{"formula": "thortveitite-type As2Mg2O7", "case": "+2% uniaxial deformation along [100], cell otherwise fixed", "xc": "r2SCAN", "strain energy per atom [meV atom⁻¹]": 2.077, "uniaxial tensile stress (negative in compression) [GPa]": 3.232}
{"formula": "antifluorite Li2S", "case": "under biaxial strain of +2% in the (001) plane, other dimensions fixed", "xc": "MS2", "strain energy per atom [meV atom⁻¹]": 3.445, "average in-plane stress (tensile positive) [GPa]": 2.124}
{"formula": "MoSe8W3", "sg": "No. 44", "case": "-1.6% biaxial strain parallel to (010)", "xc": "GFN1-xTB (tight binding)", "strain energy per atom [meV atom⁻¹]": 5.891, "average in-plane stress (tensile positive) [GPa]": -3.200}
{"formula": "YTaO4", "sg": "C2/m", "case": "-1% uniaxial strain along [100]", "xc": "PET-OMAD-S (machine-learned potential)", "strain energy per atom [meV atom⁻¹]": 0.832, "uniaxial tensile stress (negative in compression) [GPa]": -1.765}
{"formula": "Al2CS", "sg": "No. 160", "case": "-1% [11-20] uniaxial strain", "xc": "LDA", "strain energy per atom [meV atom⁻¹]": 1.064, "uniaxial tensile stress (negative in compression) [GPa]": -2.030}
{"formula": "MgZnTe2", "sg": "R3m", "case": "-0.5% uniaxial strain along [11-20]", "xc": "vdW-DF-cx", "strain energy per atom [meV atom⁻¹]": 0.128, "uniaxial tensile stress (negative in compression) [GPa]": -0.255}
{"formula": "NiPtSi2", "sg": "No. 99", "case": "+3% [100] uniaxial strain", "xc": "PET-OMat-S (machine-learned potential)", "strain energy per atom [meV atom⁻¹]": 1.675, "uniaxial tensile stress (negative in compression) [GPa]": 1.383}
{"formula": "IMgPZn", "case": "isolated sheet, in-plane uniaxial ε = +3%, ⊥ shortest lattice translation", "xc": "MACE-MPA-0+D3(BJ) (machine-learned potential)", "strain energy per atom [meV atom⁻¹]": 3.623, "σ_2D (uniaxial, tensile positive) [N/m]": 1.154}
{"formula": "InN4ScY2", "sg": "No. 47", "case": "+6.75% [100]/[010] shear strain", "xc": "PET-MAD-S 1.6 (machine-learned potential)", "strain energy per atom [meV atom⁻¹]": 24.21, "shearing stress (τ) [GPa]": 8.572}
{"formula": "Se8Sn3Ti", "sg": "No. 12", "case": "-1% biaxial strain parallel to (100)", "xc": "PBE+D3(BJ)", "strain energy per atom [meV atom⁻¹]": 1.711, "average in-plane stress (tensile positive) [GPa]": -0.989}
{"formula": "Al2GaGeMn2", "sg": "No. 99", "case": "-1.6% biaxial strain parallel to (001)", "xc": "MACE-MPA-0 (machine-learned potential)", "strain energy per atom [meV atom⁻¹]": 3.971, "average in-plane stress (tensile positive) [GPa]": -2.763}
{"formula": "HfSSe", "sg": "C2/m", "case": "+3.6% shear strain between [010] and [100]", "xc": "PET-OMat-S+D3(BJ) (machine-learned potential)", "strain energy per atom [meV atom⁻¹]": 1.740, "shearing stress (τ) [GPa]": 0.665}
{"formula": "C", "sg": "Fd-3m", "case": "+1.8% shear strain between [110] and [001]", "xc": "r2SCAN", "strain energy per atom [meV atom⁻¹]": 3.385, "shearing stress (τ) [GPa]": 10.60}
{"formula": "Nb2CN", "sg": "P-3m1", "case": "+1% biaxial strain in the (0001) plane", "xc": "PET-OMat-S (machine-learned potential)", "strain energy per atom [meV atom⁻¹]": 3.925, "average in-plane stress (tensile positive) [GPa]": 5.548}
{"formula": "Cd2SSe", "sg": "P-4m2", "case": "-1.2% biaxial strain in the (001) plane", "xc": "PET-OMAD-S (machine-learned potential)", "strain energy per atom [meV atom⁻¹]": 1.035, "average in-plane stress (tensile positive) [GPa]": -0.528}
{"formula": "gamma-O3W", "case": "-1.2% biaxial strain parallel to (100)", "xc": "PBEsol", "strain energy per atom [meV atom⁻¹]": 1.578, "average in-plane stress (tensile positive) [GPa]": -1.061}
{"formula": "MgO2Zn", "sg": "No. 166", "case": "-1% biaxial strain parallel to (0001)", "xc": "rigid-ion Morse (force field)", "strain energy per atom [meV atom⁻¹]": 2.213, "average in-plane stress (tensile positive) [GPa]": -3.873}
{"formula": "Cd3Zn5S5Se3", "sg": "Cm", "case": "+0.8% uniaxial strain along [010]", "xc": "Stillinger-Weber (force field)", "strain energy per atom [meV atom⁻¹]": 0.422, "uniaxial tensile stress (negative in compression) [GPa]": 0.733}
{"formula": "W3MoS8", "sg": "P-6m2", "case": "+1.2% uniaxial strain along [0001]", "xc": "GFN1-xTB (tight binding)", "strain energy per atom [meV atom⁻¹]": 0.606, "uniaxial tensile stress (negative in compression) [GPa]": 0.891}
{"formula": "cubic O3SrTi", "case": "-0.5% biaxial strain parallel to (001)", "xc": "PBE", "strain energy per atom [meV atom⁻¹]": 0.780, "average in-plane stress (tensile positive) [GPa]": -1.791}
{"formula": "AuSn2", "sg": "I4/mmm", "case": "-3.6% biaxial strain in the (001) plane", "xc": "PET-MAD-S 1.6 (machine-learned potential)", "strain energy per atom [meV atom⁻¹]": 12.27, "average in-plane stress (tensile positive) [GPa]": -2.281}
{"formula": "MnMoO4", "sg": "No. 65", "case": "+0.5% biaxial strain parallel to (010)", "xc": "PET-OMat-S (machine-learned potential)", "strain energy per atom [meV atom⁻¹]": 8.767, "average in-plane stress (tensile positive) [GPa]": 2.336}
{"formula": "NbPBr", "sg": "P-6m2", "case": "+1.5% biaxial strain in the (0001) plane, other dimensions held", "xc": "PBE+D3(BJ)", "strain energy per atom [meV atom⁻¹]": 2.804, "average in-plane stress (tensile positive) [GPa]": 1.719}
{"formula": "Mo7N8W", "sg": "No. 8", "case": "+3% biaxial strain parallel to (010)", "xc": "SevenNet-0 (machine-learned potential)", "strain energy per atom [meV atom⁻¹]": 33.35, "average in-plane stress (tensile positive) [GPa]": 16.90}
{"formula": "Ge7Si6Sn", "sg": "No. 5", "case": "-0.5% biaxial strain parallel to (100)", "xc": "PBEsol", "strain energy per atom [meV atom⁻¹]": 0.519, "average in-plane stress (tensile positive) [GPa]": -0.757}
{"formula": "Fe6Co6PtNi", "sg": "P4mm", "case": "+1% biaxial strain in the (100) plane, other dimensions held", "xc": "EAM (force field)", "strain energy per atom [meV atom⁻¹]": 2.753, "average in-plane stress (tensile positive) [GPa]": 3.772}
{"formula": "delafossite CuInO2", "sg": "R-3m", "case": "+2.25% biaxial strain in the (11-20) plane, other dimensions held", "xc": "PET-OMAD-S (machine-learned potential)", "strain energy per atom [meV atom⁻¹]": 14.02, "average in-plane stress (tensile positive) [GPa]": 6.976}
{"formula": "GaSe", "case": "sheet, +1.6% uniaxial strain along a shortest lattice vector, other dimensions held", "xc": "PBEsol", "strain energy per atom [meV atom⁻¹]": 1.568, "σ_2D (uniaxial, tensile positive) [N/m]": 1.150}
{"formula": "Mg2Zn3O5", "sg": "Cm", "case": "+3% shear strain between [010] and [001]", "xc": "MACE-MPA-0 (machine-learned potential)", "strain energy per atom [meV atom⁻¹]": 1.336, "shearing stress (τ) [GPa]": 1.153}
{"formula": "Ruddlesden-Popper O4SnSr2", "sg": "No. 139", "case": "+2.4% biaxial strain parallel to (100)", "xc": "rigid-ion Morse (force field)", "strain energy per atom [meV atom⁻¹]": 11.93, "average in-plane stress (tensile positive) [GPa]": 5.037}
{"formula": "GaIn3P4", "sg": "No. 215", "case": "+2.4% biaxial strain parallel to (111)", "xc": "SevenNet-l3i5 (machine-learned potential)", "strain energy per atom [meV atom⁻¹]": 11.99, "average in-plane stress (tensile positive) [GPa]": 3.138}
{"formula": "CdHgTe3Zn", "sg": "No. 44", "case": "-3% biaxial strain parallel to (001)", "xc": "CHGNet 0.3.0 (machine-learned potential)", "strain energy per atom [meV atom⁻¹]": 1.793, "average in-plane stress (tensile positive) [GPa]": -0.279}